Simulation summary

With ωB97M-V/SMD//B3LYP-D4 with no outer waters, we obtain for aqueous [Cu(CH2N5)(H2O)] (linear, singlet, ligand bound by 1 ring N; ligand, in any protonation state: 5-aminotetrazolate) an intrinsic atomic orbital charge on Cu of 0.71 e, an intrinsic atomic orbital charge on the 5-aminotetrazolate ligand of -0.81 e, an intrinsic atomic orbital charge on the water ligand of 0.11 e and an intrinsic atomic orbital charge on the most positive H of 0.448 e.